Calculated properties

Ba8Zn3HgO12 [P1]
functional: r2SCAN
mixing enthalpy with respect to C2/c Ba2ZnO3 and C2/c Ba2HgO3: 5.554 meV per atom